DFT results

| crystal | space group | functional | DOS near EF (about ±0.2 eV) [states/eV per atom] | mean carrier speed at the Fermi energy [10⁵ m/s] |
|---|---|---|---|---|
| CuPd | P3m1 | WC | 0.596 | 5.221 |